Q: What does HSE06 ΔSCF give for a Si atom (bonded to 2 O at 1.64 to 1.66 Å, 1 C at 1.87 Å and 1 Si at 2.51 Å; 1.5 Å from the defect's centre; 0.4 Å into the amorphous SiO2 from the interface) at an O vacancy (charge 0; 0.3 Å into the amorphous SiO2 from the interface) in a stack of SiO2 on 4H-SiC(1-100) (remark: atoms' shifts narrowly missed their lab check; one small model of the interface; the frozen core made Si's shifts 12% too large in test molecules; includes this model's interface dipole)?
A: The Si 2p core-level shift relative to the mean binding energy inside defect-free 4H-SiC is 0.87 eV.

Task: estimate the r2SCAN ΔSCF on HSE06 geometries result for a Si atom (bonded to 1 H at 1.48 Å, 1 O at 1.77 Å and 2 Si at 2.29 to 2.30 Å; bonded to the added H; 1.0 Å into the Si from the interface) at interstitial H (charge +1; 0.1 Å into the amorphous SiO2 from the interface) in a stack of SiO2/Si(110) stack (remark: atoms' shifts narrowly missed their lab check; one small model of the interface; the frozen core made Si's shifts 12% too large in test molecules).
Answer: ΔEB(Si 2p) referenced to the mean EB inside the Si without the defect 1.64 eV